DFT results

At the r2SCAN+rVV10, averaged at 300 K level, rhombohedral BiAlO3 (R3c, No. 161) shows an average effective mass of holes of 2.32 m₀.
According to r2SCAN+rVV10, averaged at 300 K, LiGaGeO4 (P4122, No. 91) has an average effective mass of holes of 4.79 m₀.
According to r2SCAN+rVV10, averaged at 300 K, YGaF6 (R-3, No. 148) has an average effective mass of holes of 10.20 m₀.
At the r2SCAN+rVV10, averaged at 300 K level, InGa(BO3)2 (P312) shows an average effective mass of holes of 1.77 m₀.
At the r2SCAN+rVV10, averaged at 300 K level, InGaO3 II shows an average effective mass of holes of 2.60 m₀.
At the a calculation of effective masses (r2SCAN on HSE06+D3's structure, without spin-orbit coupling) level, PbMg(BO3)2 (R-3, No. 148) shows an average effective mass of holes of 3.40 m₀, an electron DOS mass of 1.09 m₀, an electron effective mass in the lightest direction of 0.70 m₀, a heaviest principal electron mass of 3.22 m₀, a splitting between the lowest and next conduction bands at the conduction band minimum of 4.59 eV and a hole DOS mass of 18.23 m₀.
According to r2SCAN+rVV10, averaged at 300 K, calcite-type GaBO3 (R-3c) has an average effective mass of holes of 2.38 m₀.
According to r2SCAN+rVV10, averaged at 300 K, vacancy-ordered double perovskite K2TiCl6 (Fm-3m) has an average effective mass of holes of 1.76 m₀.
At the r2SCAN, averaged at 300 K level, CsIF6 (R-3, No. 148) shows an average effective mass of holes of 18.28 m₀.
At the r2SCAN, averaged at 300 K level, Rb2HgF4 (I4/mmm, No. 139) shows an average effective mass of holes of 0.97 m₀.
According to r2SCAN, averaged at 300 K, BaBiO2I (Cmcm) has an average effective mass of holes of 2.71 m₀.
At the r2SCAN+rVV10, averaged at 300 K level, Li2Al2TeO7 (R32) shows an average effective mass of holes of 2.68 m₀.
At the r2SCAN+rVV10, averaged at 300 K level, ZnThTeO6 (P312, No. 149) shows an average effective mass of holes of 3.52 m₀.
According to r2SCAN+rVV10, averaged at 300 K, BeGa2I4 (P21) has an average effective mass of holes of 1.34 m₀.
At the r2SCAN, averaged at 300 K level, lead-zinc melilite (Pb2ZnSi2O7) shows an average effective mass of holes of 4.16 m₀.
At the r2SCAN+rVV10, averaged at 300 K level, SrSnO3 (Imma, No. 74) shows an average effective mass of holes of 1.77 m₀.
At the r2SCAN+rVV10, averaged at 300 K level, Pb2CdTeO6 (R-3, No. 148) shows an average effective mass of holes of 1.61 m₀.
According to r2SCAN+rVV10, averaged at 300 K, InZrF7 (P21, No. 4) has an average effective mass of holes of 26.99 m₀.
According to r2SCAN+rVV10, averaged at 300 K, CsInSiO4 (Imm2) has an average effective mass of holes of 4.13 m₀.
According to r2SCAN+rVV10, averaged at 300 K, Li2PbF6 (P42/mnm) has an average effective mass of holes of 3.82 m₀.
According to r2SCAN+rVV10, averaged at 300 K, InSnF7 (P21, No. 4) has an average effective mass of holes of 21.41 m₀.
According to r2SCAN, averaged at 300 K, BiICl2 (P21/m, No. 11) has an average effective mass of holes of 2.97 m₀.
According to r2SCAN+rVV10, averaged at 300 K, LiGaSnO4 (P4122, No. 91) has an average effective mass of holes of 4.82 m₀.
At the r2SCAN, averaged at 300 K level, Sr3SbBO3 (P63/mmc, No. 194) shows an average effective mass of holes of 3.52 m₀.